Calculated properties

- D03 WTa<sub>3</sub>: DFT-r2SCAN incompressibility 230 GPa
- La2MgCo2 in Cmmm: DFT-r2SCAN incompressibility 44 GPa
- (0001)-oriented Bi<sub>2</sub>Rb<sub>3</sub>I<sub>6</sub>Cl<sub>3</sub> surface in P-3m1, no. 164: r2SCAN+rVV10 E<sub>surf</sub> 0.09 J/m²
- CuAlSeS in Cc: derived from HSE06, and from the study of doping limits (r2SCAN, against HSE06's band edges) energy span from the hole-doping limit to the electron-doping limit 1.57 eV
- Zn2SiO4 in Pbca, interstitial C: r2SCAN, against HSE06's band edges donor ionisation energy (E<sub>C</sub> − E<sub>D</sub>) 1.90 eV, acceptor ionization energy ΔE<sub>A</sub> from the valence band edge 3.95 eV, ionization energy of the deepest defect level, measured from the nearer band edge 1.90 eV
- GaScZnO<sub>4</sub> in R3m, no. 160: DFT-HSE06 cell volume per atom 11.3 Å3/atom
- InHf<sub>3</sub>C in Pm-3m, no. 221, nonmagnetic calculation: DFT-r2SCAN theoretical density 12.07 g/cm³, cohesive energy (E<sub>coh</sub>) 6.36 eV atom⁻¹, density of states at the Fermi energy 0.409 per eV per atom
- (100)-oriented Pd<sub>4</sub>CaAs<sub>2</sub> surface in P4<sub>2</sub>/mnm, no. 136: DFT-r2SCAN E<sub>vac</sub> − E<sub>F</sub> 3.33 eV
- AcAu3Si in I4mm, (112) surface: DFT-r2SCAN (remark: on the Si side of (112), O next to Ac, H to Ac and Si) r2SCAN E<sub>act</sub> for H<sub>2</sub>O_ads dissociation 0.50 eV, transition-state energy E<sub>TS</sub> for dissociative adsorption of H<sub>2</sub>O (r²SCAN) -0.435 eV
- V<sub>6</sub>BaO<sub>11</sub> in Cmcm, no. 63: r2SCAN+U cell volume per atom 10.9 Å3/atom
- Sn<sub>3</sub>Ca<sub>9</sub>O<sub>2</sub> in P-3m1, no. 164: DFT-r2SCAN incompressibility 49 GPa
- BiInTi<sub>6</sub> in Pm-3, no. 200: DFT-r2SCAN net spin moment 0.86 Bohr magnetons per atom